Simulation summary

[r2SCAN meta-GGA] LiPdH2 [I41/amd]: compression modulus = 91 GPa
[r²SCAN+rVV10] MgSb2(BF4)2F6 [R3]: compression modulus = 29 GPa
[r2SCAN meta-GGA] AgAlGeSe4 [I-4]: crystallographic density Dx = 4.88 g/cm³, signed distance to the hull of all other phases (positive above) = -1 meV per atom, cohesive energy (E_coh) = 3.48 eV per atom
[r²SCAN+U] PdMoO4 [No. 65]: calculated Eg = 0.00 eV
[phonons alone in r²SCAN, at 300 K] CaYAlSi2 [No. 62]: mean free path of conduction electrons at 300 K with the r2SCAN meta-GGA = 12.5 nm
[r2SCAN meta-GGA] RhIrSb2S2 [No. 4]: calculated Eg (direct) = 1.55 eV
[r2SCAN meta-GGA] CsLaSiO4 [No. 19], temperature: 300: κL along the highest-κ direction at 300 K (r2SCAN, BTE) = 0.79 W/m-K, average LTC at 300 K excluding isotope scattering, from r2SCAN Boltzmann transport calculations = 0.77 W/m-K, r2SCAN BTE 4ph share of heat-carrying phonon scattering at T = 300 K = 14.0 %, κ-weighted median phonon MFP (r2SCAN, BTE, 300 K) = 2.9 nm, lattice thermal conductivity along the a axis at 300 K from the Boltzmann transport equation with r2SCAN = 0.79 W/m-K, lattice thermal cond. κ_latt ∥ b (T = 300 K, r2SCAN, Boltzmann eq.) = 0.74 W/m-K
[r²SCAN, from the Fermi surface] YSn [No. 63]: average plasma frequency = 3.66 eV
[Meep, on r²SCAN+U] columbite-type cadmium metavanadate, gap: own, wavelength: 248, period: 100, width: 30, height: 150: WGP ER (λ = 248 nm) = 22.5 dB, wire-grid polarizer transmittance at 248 nm = 47 %
[r²SCAN+rVV10] Ga8Te7Se5 [No. 6], (10-1) surface plane (remark: may be polar): surface formation energy = 0.49 J m-2
[anisotropic Eliashberg theory in PBEsol] Pd5BH4 [No. 12]: superconducting critical temperature Tc (anisotropic Migdal–Eliashberg) = 0.5 K
[AMSET without the carriers' screening of phonons (r²SCAN's bands fitted to HSE06's, with spin-orbit coupling)] NbFeSb [F-43m]: p-type carrier mobility at 900 K computed with AMSET = 16 cm² V⁻¹ s⁻¹, peak thermoelectric power factor (PF) for holes calculated with AMSET at 900 K = 100.0 μW/(cm K²), S (AMSET, p = 10¹⁹ cm⁻³, T = 900 K) = 596 uV/K, peak p-type ZT at 900 K with an assumed lattice thermal conductivity = 2.90, hole mobility μh at 900 K along the second-highest-mobility axis (AMSET) = 16 cm² V⁻¹ s⁻¹, intrinsic hole–polar-phonon scattering rate at 900 K = 99.5 per ps
[r²SCAN+rVV10] CuCd3AlTe5 [No. 1]: shear modulus = 18 GPa, Young modulus = 47 GPa
[r²SCAN+rVV10] Tl2PdAs4Se6S2 [P-1]: cell volume per atom = 25.8 A^3/atom
[r²SCANh, of the electrons alone, at long wavelengths] Zn4ZrTi3N8 [P3m1]: Δn = 0.401, index of refraction = 2.984
[r2SCAN meta-GGA] α-Zr2N2S, (01-12) surface plane: surface formation energy = 1.17 J m-2